Calculated properties

r2SCAN predicts that GeSb (space group C2/m) (carriers: holes, per-atom: 0.1) has a r2SCAN superconducting transition temperature at a doping of 0.1 holes per atom of 0.2 K, a superconducting critical temperature Tc at a hole doping of 0.1 per atom (anisotropic theory, r2SCAN) of 0.4 K, a λ (r2SCAN, 0.1 holes/atom) of 0.38 and a logarithmic average frequency of the Eliashberg function α²F(ω) from r2SCAN with 0.1 doped holes per atom of 8.7 meV. r2SCAN gives ScHS (space group P-6m2) (carriers: holes, per-atom: 0.1) a r2SCAN superconducting transition temperature at a doping of 0.1 holes per atom of 14.8 K, a superconducting critical temperature Tc at a hole doping of 0.1 per atom (anisotropic theory, r2SCAN) of 15.3 K, a λ (r2SCAN, 0.1 holes/atom) of 0.74 and a logarithmic average frequency of the Eliashberg function α²F(ω) from r2SCAN with 0.1 doped holes per atom of 34.0 meV. r2SCAN gives K2PdP2 (space group Cmcm) (carriers: holes, per-atom: 0.1) a r2SCAN superconducting transition temperature at a doping of 0.1 holes per atom of 6.1 K, a superconducting critical temperature Tc at a hole doping of 0.1 per atom (anisotropic theory, r2SCAN) of 6.3 K, a λ (r2SCAN, 0.1 holes/atom) of 0.90 and a logarithmic average frequency of the Eliashberg function α²F(ω) from r2SCAN with 0.1 doped holes per atom of 9.0 meV. r2SCAN predicts that orthorhombic beryllium silicon nitride (carriers: holes, per-atom: 0.1) has a r2SCAN superconducting transition temperature at a doping of 0.1 holes per atom of 12.7 K, a superconducting critical temperature Tc at a hole doping of 0.1 per atom (anisotropic theory, r2SCAN) of 13.2 K, a λ (r2SCAN, 0.1 holes/atom) of 0.60 and a logarithmic average frequency of the Eliashberg function α²F(ω) from r2SCAN with 0.1 doped holes per atom of 51.2 meV. r2SCAN gives rhombohedral Ca3SnTe4 (space group R-3m) (carriers: holes, per-atom: 0.1) a r2SCAN superconducting transition temperature at a doping of 0.1 holes per atom of 8.8 K, a superconducting critical temperature Tc at a hole doping of 0.1 per atom (anisotropic theory, r2SCAN) of 9.5 K, a λ (r2SCAN, 0.1 holes/atom) of 1.32 and a logarithmic average frequency of the Eliashberg function α²F(ω) from r2SCAN with 0.1 doped holes per atom of 7.2 meV. r2SCAN gives triclinic Te2Se4 (space group P-1) (carriers: holes, per-atom: 0.1) a r2SCAN superconducting transition temperature at a doping of 0.1 holes per atom of 8.0 K, a superconducting critical temperature Tc at a hole doping of 0.1 per atom (anisotropic theory, r2SCAN) of 7.7 K, a λ (r2SCAN, 0.1 holes/atom) of 1.61 and a logarithmic average frequency of the Eliashberg function α²F(ω) from r2SCAN with 0.1 doped holes per atom of 4.9 meV. r2SCAN gives cubic aluminum antimonide (space group Pm-3n) (carriers: holes, per-atom: 0.1) (remark: the doped crystal may be unstable) a r2SCAN superconducting transition temperature at a doping of 0.1 holes per atom of 1.3 K, a superconducting critical temperature Tc at a hole doping of 0.1 per atom (anisotropic theory, r2SCAN) of 1.3 K, a λ (r2SCAN, 0.1 holes/atom) of 0.55 and a logarithmic average frequency of the Eliashberg function α²F(ω) from r2SCAN with 0.1 doped holes per atom of 8.7 meV. r2SCAN gives tetragonal Be2GeSiN4 (space group I-4) (carriers: holes, per-atom: 0.1) a r2SCAN superconducting transition temperature at a doping of 0.1 holes per atom of 12.8 K, a superconducting critical temperature Tc at a hole doping of 0.1 per atom (anisotropic theory, r2SCAN) of 13.7 K, a λ (r2SCAN, 0.1 holes/atom) of 0.59 and a logarithmic average frequency of the Eliashberg function α²F(ω) from r2SCAN with 0.1 doped holes per atom of 53.8 meV. r2SCAN gives MoTeSe (space group R3m) (carriers: holes, per-atom: 0.1) a r2SCAN superconducting transition temperature at a doping of 0.1 holes per atom of 6.0 K, a superconducting critical temperature Tc at a hole doping of 0.1 per atom (anisotropic theory, r2SCAN) of 7.2 K, a λ (r2SCAN, 0.1 holes/atom) of 0.74 and a logarithmic average frequency of the Eliashberg function α²F(ω) from r2SCAN with 0.1 doped holes per atom of 13.6 meV. r2SCAN gives pyrite-type magnesium ditelluride (carriers: holes, per-atom: 0.1) a r2SCAN superconducting transition temperature at a doping of 0.1 holes per atom of 0.0 K, a superconducting critical temperature Tc at a hole doping of 0.1 per atom (anisotropic theory, r2SCAN) of 0.0 K, a λ (r2SCAN, 0.1 holes/atom) of 0.24 and a logarithmic average frequency of the Eliashberg function α²F(ω) from r2SCAN with 0.1 doped holes per atom of 11.8 meV. r2SCAN gives wurtzite gallium arsenide (carriers: holes, per-atom: 0.1) a r2SCAN superconducting transition temperature at a doping of 0.1 holes per atom of 0.0 K, a superconducting critical temperature Tc at a hole doping of 0.1 per atom (anisotropic theory, r2SCAN) of 0.0 K, a λ (r2SCAN, 0.1 holes/atom) of 0.29 and a logarithmic average frequency of the Eliashberg function α²F(ω) from r2SCAN with 0.1 doped holes per atom of 16.1 meV. r2SCAN gives 3C-SiC (space group F-43m) (carriers: holes, per-atom: 0.1) a r2SCAN superconducting transition temperature at a doping of 0.1 holes per atom of 1.6 K, a superconducting critical temperature Tc at a hole doping of 0.1 per atom (anisotropic theory, r2SCAN) of 1.6 K, a λ (r2SCAN, 0.1 holes/atom) of 0.37 and a logarithmic average frequency of the Eliashberg function α²F(ω) from r2SCAN with 0.1 doped holes per atom of 58.8 meV. In the lab, SiC (3C, F-43m) shows a superconducting temperature of 1.4 K (heavily boron-doped bulk, effective B concentration above 1e21 cm-3, approximate). r2SCAN predicts that LiBaAgSiTe4 (space group I-4) (carriers: holes, per-atom: 0.1) has a r2SCAN superconducting transition temperature at a doping of 0.1 holes per atom of 2.2 K, a superconducting critical temperature Tc at a hole doping of 0.1 per atom (anisotropic theory, r2SCAN) of 2.5 K, a λ (r2SCAN, 0.1 holes/atom) of 0.65 and a logarithmic average frequency of the Eliashberg function α²F(ω) from r2SCAN with 0.1 doped holes per atom of 7.7 meV. r2SCAN predicts that LaHSe (space group P-6m2) (carriers: holes, per-atom: 0.1) has a r2SCAN superconducting transition temperature at a doping of 0.1 holes per atom of 10.0 K, a superconducting critical temperature Tc at a hole doping of 0.1 per atom (anisotropic theory, r2SCAN) of 11.8 K, a λ (r2SCAN, 0.1 holes/atom) of 0.93 and a logarithmic average frequency of the Eliashberg function α²F(ω) from r2SCAN with 0.1 doped holes per atom of 15.4 meV. r2SCAN predicts that rhombohedral Li3Cu3Ta2Te8 (space group R3m) (carriers: holes, per-atom: 0.1) has a r2SCAN superconducting transition temperature at a doping of 0.1 holes per atom of 2.8 K, a superconducting critical temperature Tc at a hole doping of 0.1 per atom (anisotropic theory, r2SCAN) of 2.8 K, a λ (r2SCAN, 0.1 holes/atom) of 1.37 and a logarithmic average frequency of the Eliashberg function α²F(ω) from r2SCAN with 0.1 doped holes per atom of 2.3 meV. r2SCAN gives rhombohedral CaSnTe2 (space group R-3m) (carriers: holes, per-atom: 0.1) a r2SCAN superconducting transition temperature at a doping of 0.1 holes per atom of 2.5 K, a superconducting critical temperature Tc at a hole doping of 0.1 per atom (anisotropic theory, r2SCAN) of 2.6 K, a λ (r2SCAN, 0.1 holes/atom) of 0.64 and a logarithmic average frequency of the Eliashberg function α²F(ω) from r2SCAN with 0.1 doped holes per atom of 7.9 meV. r2SCAN gives tetragonal Si13Se2 (space group P-4m2) (carriers: holes, per-atom: 0.1) a r2SCAN superconducting transition temperature at a doping of 0.1 holes per atom of 0.0 K, a superconducting critical temperature Tc at a hole doping of 0.1 per atom (anisotropic theory, r2SCAN) of 0.0 K, a λ (r2SCAN, 0.1 holes/atom) of 0.29 and a logarithmic average frequency of the Eliashberg function α²F(ω) from r2SCAN with 0.1 doped holes per atom of 18.5 meV. r2SCAN predicts that c-boron arsenide (carriers: holes, per-atom: 0.1) has a r2SCAN superconducting transition temperature at a doping of 0.1 holes per atom of 0.7 K, a superconducting critical temperature Tc at a hole doping of 0.1 per atom (anisotropic theory, r2SCAN) of 0.7 K, a λ (r2SCAN, 0.1 holes/atom) of 0.35 and a logarithmic average frequency of the Eliashberg function α²F(ω) from r2SCAN with 0.1 doped holes per atom of 48.3 meV. r2SCAN gives rhombohedral Te3Se3 (space group R3) (carriers: holes, per-atom: 0.1) a r2SCAN superconducting transition temperature at a doping of 0.1 holes per atom of 8.7 K, a superconducting critical temperature Tc at a hole doping of 0.1 per atom (anisotropic theory, r2SCAN) of 8.9 K, a λ (r2SCAN, 0.1 holes/atom) of 1.30 and a logarithmic average frequency of the Eliashberg function α²F(ω) from r2SCAN with 0.1 doped holes per atom of 7.3 meV.